[r2SCAN+U+rVV10] VF3·3H2O [R3m, no. 160]: O quadrupolar coupling magnitude = 8.39 MHz, highest nuclear quadrupole resonance frequency of oxygen = 2.37 MHz, main component Vzz of the EFG tensor at H = 3.13 ×10²¹ V/m², H-site field-gradient asymmetry parameter = 0.15, H quadrupolar coupling magnitude = 0.216 MHz, highest nuclear quadrupole resonance frequency of hydrogen = 0.170 MHz
[r2SCAN+rVV10] Cs2ZrI4Cl2 [C2/m, no. 12]: Zr quadrupolar coupling magnitude = 40.1 MHz, highest nuclear quadrupole resonance frequency of zirconium = 12.0 MHz, main component Vzz of the EFG tensor at I = 23.4 ×10²¹ V/m², I-site field-gradient asymmetry parameter = 0.33, I quadrupolar coupling magnitude = 388 MHz, highest nuclear quadrupole resonance frequency of iodine = 114 MHz
[r2SCAN+rVV10] SrLaAuSeS2 [Cmcm, no. 63]: La quadrupolar coupling magnitude = 18.7 MHz, highest nuclear quadrupole resonance frequency of lanthanum = 3.90 MHz, main component Vzz of the EFG tensor at Se = -15.8 ×10²¹ V/m², Se-site field-gradient asymmetry parameter = 0.44, main component Vzz of the EFG tensor at S = 9.81 ×10²¹ V/m², S-site field-gradient asymmetry parameter = 0.03
[r2SCAN meta-GGA] Zr6CoGa2H10 [P-62c, no. 190]: Ga quadrupolar coupling magnitude = 21.0 MHz, highest nuclear quadrupole resonance frequency of gallium = 10.5 MHz
[r2SCAN meta-GGA] HfZnGa [Imma, no. 74]: Ga quadrupolar coupling magnitude = 24.0 MHz, highest nuclear quadrupole resonance frequency of gallium = 12.3 MHz
[r2SCAN meta-GGA] RbNa2Au3P2 [R-3m, no. 166]: Na quadrupolar coupling magnitude = 0.739 MHz, highest nuclear quadrupole resonance frequency of sodium = 0.369 MHz, main component Vzz of the EFG tensor at P = -0.65 ×10²¹ V/m², P-site field-gradient asymmetry parameter = 0.00
[r2SCAN meta-GGA] Hf2PdZn [P4/mmm]: Pd quadrupolar coupling magnitude = 107 MHz, highest nuclear quadrupole resonance frequency of palladium = 32.2 MHz, main component Vzz of the EFG tensor at Zn = 1.27 ×10²¹ V/m², Zn-site field-gradient asymmetry parameter = 0.00, Zn quadrupolar coupling magnitude = 3.73 MHz, highest nuclear quadrupole resonance frequency of zinc = 1.12 MHz
[r2SCAN meta-GGA] ScMgGe [Pnma, no. 62]: Mg quadrupolar coupling magnitude = 1.49 MHz, highest nuclear quadrupole resonance frequency of magnesium = 0.394 MHz, main component Vzz of the EFG tensor at Ge = 6.07 ×10²¹ V/m², Ge-site field-gradient asymmetry parameter = 0.26, Ge quadrupolar coupling magnitude = 28.8 MHz, highest nuclear quadrupole resonance frequency of germanium = 4.77 MHz
[r2SCAN meta-GGA] ErCo3B2 [P6/mmm, no. 191]: B quadrupolar coupling magnitude = 0.249 MHz, highest nuclear quadrupole resonance frequency of boron = 0.125 MHz
[r2SCAN+rVV10] CsMgScS3 [Cmcm]: Mg quadrupolar coupling magnitude = 6.08 MHz, highest nuclear quadrupole resonance frequency of magnesium = 1.75 MHz, main component Vzz of the EFG tensor at Sc = 2.38 ×10²¹ V/m², Sc-site field-gradient asymmetry parameter = 0.50, Sc quadrupolar coupling magnitude = 12.6 MHz, highest nuclear quadrupole resonance frequency of scandium = 2.64 MHz
[r2SCAN meta-GGA] Ca2PtAl4Ge2 [I4/mmm]: Al quadrupolar coupling magnitude = 12.3 MHz, highest nuclear quadrupole resonance frequency of aluminum = 3.34 MHz, main component Vzz of the EFG tensor at Ge = -2.05 ×10²¹ V/m², Ge-site field-gradient asymmetry parameter = 0.00, Ge quadrupolar coupling magnitude = 9.70 MHz, highest nuclear quadrupole resonance frequency of germanium = 1.62 MHz
[r2SCAN meta-GGA] NbPd4Ge [C2/c, no. 15]: Ge quadrupolar coupling magnitude = 21.9 MHz, highest nuclear quadrupole resonance frequency of germanium = 3.64 MHz
[r2SCAN+rVV10] BaGdCuSe3 [Cmcm]: Gd quadrupolar coupling magnitude = 75.6 MHz, highest nuclear quadrupole resonance frequency of gadolinium = 39.2 MHz, main component Vzz of the EFG tensor at Cu = -1.10 ×10²¹ V/m², Cu-site field-gradient asymmetry parameter = 0.57, Cu quadrupolar coupling magnitude = 5.85 MHz, highest nuclear quadrupole resonance frequency of copper = 3.08 MHz
[r2SCAN meta-GGA] Ba2PdPt2 [C2/c, no. 15]: Pd quadrupolar coupling magnitude = 139 MHz, highest nuclear quadrupole resonance frequency of palladium = 41.7 MHz
[r2SCAN meta-GGA] ZrCuGeSb [P4/nmm, no. 129]: Cu quadrupolar coupling magnitude = 7.63 MHz, highest nuclear quadrupole resonance frequency of copper = 3.82 MHz, main component Vzz of the EFG tensor at Ge = -15.6 ×10²¹ V/m², Ge-site field-gradient asymmetry parameter = 0.00, Ge quadrupolar coupling magnitude = 73.8 MHz, highest nuclear quadrupole resonance frequency of germanium = 12.3 MHz
[r2SCAN meta-GGA] CuMg2AlSe4 [I-42m, no. 121]: Mg quadrupolar coupling magnitude = 1.74 MHz, highest nuclear quadrupole resonance frequency of magnesium = 0.523 MHz, main component Vzz of the EFG tensor at Al = 0.22 ×10²¹ V/m², Al-site field-gradient asymmetry parameter = 0.00, Al quadrupolar coupling magnitude = 0.762 MHz, highest nuclear quadrupole resonance frequency of aluminum = 0.229 MHz